DFT results

MnO2 (manganese dioxide) [I4/m], (110) surface, on: cation | r²SCAN+U (remark: with the H2O split) | E_ads(H2O) on a metal or metalloid ion: -1.15 eV | relative energy of adsorption ΔEad(H2O) − ΔEad(NH3) at a surface metal or metalloid ion: 0.46 eV
W2IrGaY2O12 [P2_1], (103) surface, on: cation | r2SCAN | E_ads(H2O) on a metal or metalloid ion: -1.75 eV | E_ads(NH3) on a metal or metalloid ion: -2.27 eV | relative energy of adsorption ΔEad(H2O) − ΔEad(NH3) at a surface metal or metalloid ion: 0.51 eV